HSE06 hybrid DFT gives a Ni substitutional in cubic diamond (carbon) (charge -1, spin 3/2, about Td symmetry, nucleus: C with 4 C at 1.52 to 1.54 Å, 5.05 Å from the atom with the most spin, mean of 12 alike) a ¹³C Fermi contact term a of 1.13 MHz, an axial component b of the carbon-13 hyperfine tensor (A∥ = a + 2b) of 0.29 MHz, an atomic spin population (Voronoi partitioning) of 0.004 electrons, a spin-up minus spin-down s occupation in the atom's PAW sphere of 0.001 electrons and a PAW-sphere p spin population of the atom of 0.002 electrons.
r2SCAN on HSE06 geometries gives a defect pair of an Al dopant on a Si site and a Cl dopant on a C site in 4H-silicon carbide (4H polytype, charge -1, spin 1/2, on the hexagonal site of C and the quasi-cubic site of Si, about C1 symmetry, nucleus: C with 4 Si at 1.88 to 1.89 Å, 4.39 Å from the atom with the most spin, mean of 2 alike) (remark: in a test radical the isotropic part was over 25% off the all-electron value) a ¹³C Fermi contact term a of 24.9 MHz and an axial component b of the carbon-13 hyperfine tensor (A∥ = a + 2b) of 1.27 MHz.